First-principles data

Calculations on La4Ta2O11 (P42/n) with HSE06 hybrid DFT yield a calculated energy gap of 5.4 eV.